DFT results

RPBE run on Si diffusion along the coincidence interface of Mo(001) with TiN(001), 8:9 heterointerface supercell, azimuthal angle 45°, misfit strain of -0.7% and -0.7% accommodated in TiN (remark: the same calculation in r2SCAN missed its lab check; an idealized interface) finished: E_segr vs the solute in its ground-state site in bulk Mo (<0 = bound) = -1.73 eV
RPBE run on interstitial hydrogen in the asymmetric Σ75 52.2° grain boundary (3 -4 0)/(2 -11 10) of body-centred cubic molybdenum, ML-potential energy ranking 148 of 210 (1 = lowest energy), solute loading 0.67 atoms per nm² (remark: not checked against measurements) finished: segregation energy, E_seg = E(segregated) − E(most stable site in bulk Mo) = -0.17 eV
r2SCAN meta-GGA run on Al diffusion along the Mo(110)/Ta-terminated WC-type TaN(0001) coincidence interface, 15:14 heterointerface supercell, azimuthal angle 0.4°, misfit strain of 1.4% and -0.7% accommodated in TaN (remark: this method missed its lab check; an idealized interface) finished: E_segr vs the solute in its ground-state site in bulk Mo (<0 = bound) = -0.19 eV
RPBE run on N interface diffusion at the Mo(110) ∥ Ti(0001) CSL interface, CSL-type match of 15:14 surface cells, in-plane rotation 0.4°, Ti strain 1.4% and -0.6% (remark: the same calculation in r2SCAN missed its lab check; an idealized interface; metastable, as the host can rebuild around the defect; may depend on the cell's width; some host atoms leave their sites in the lowest form; the defect probably lies lower away from the interface; a lower structure of the clean boundary exists) finished: E_segr vs the solute in its ground-state site in bulk Mo (<0 = bound) = -3.49 eV